Ag2Cu(NO3)4 (P-1) by r2SCAN shifted to the HSE06 gap -> n∞ 1.76, optical dielectric constant 3.11, refractive index at 589 nm 1.81, long-wavelength Δn 0.074, 589 nm birefringence 0.074, Abbe coefficient 20
O3-NaO2Sc by r2SCAN shifted to the HSE06 gap -> n∞ 1.84, optical dielectric constant 3.37, refractive index at 589 nm 1.87, long-wavelength Δn 0.105, 589 nm birefringence 0.113, Abbe coefficient 41
Sb2S3 (P-1) by r2SCAN+rVV10 shifted to the HSE06 gap -> n∞ 2.69, optical dielectric constant 7.22, refractive index at 589 nm 2.95, long-wavelength Δn 0.065, 589 nm birefringence 0.077, direct-transition absorption onset at α = 1 × 10⁴ cm⁻¹ 2.78 eV; vs measured: Sb2S3 (amorphous): refractive index = 2.943 (at 800 nm, ellipsometry); Sb2S3 (phase not stated): electronic permittivity = 7.2 (single crystal, in the basal plane, 90 K, far-infrared reflectivity); Sb2S3 (stibnite, Pnma): size of the birefringence = 0.37 (single crystal, at 431 nm, difference of two measured principal indices)
CaLaMnNbO6 (Pc) by r2SCAN+U shifted to the HSE06 gap -> n∞ 2.05, optical dielectric constant 4.20, refractive index at 589 nm 2.10, long-wavelength Δn 0.072, 589 nm birefringence 0.084, Abbe coefficient 27
NaGe3AsP2 (Pmc21) by r2SCAN shifted to the HSE06 gap -> n∞ 3.09, optical dielectric constant 9.58, refractive index at 589 nm 3.63, long-wavelength Δn 0.202, 589 nm birefringence 0.320, direct-transition absorption onset at α = 1 × 10⁴ cm⁻¹ 2.01 eV
CrO3V (P1) by r2SCAN+U shifted to the HSE06 gap -> n∞ 2.34, optical dielectric constant 5.49, refractive index at 589 nm 2.49, long-wavelength Δn 0.053, 589 nm birefringence 0.102, direct-transition absorption onset at α = 1 × 10⁴ cm⁻¹ 2.59 eV
Ca4Mn3O3(BO3)3(CO3) (P63) by r2SCAN+U shifted to the HSE06 gap -> n∞ 1.83, optical dielectric constant 3.35, refractive index at 589 nm 1.87, long-wavelength Δn 0.038, 589 nm birefringence 0.045, Abbe coefficient 27; vs measured: refractive index = 2.02 (gaudefroyite, at 589 nm, along c)
FLaS (P63/mmc) by r2SCAN shifted to the HSE06 gap -> n∞ 2.08, optical dielectric constant 4.32, refractive index at 589 nm 2.16, long-wavelength Δn 0.074, 589 nm birefringence 0.086, Abbe coefficient 18; vs measured: FLaS (P4/nmm): refractive index = 2.06 (at 589 nm, middle principal value)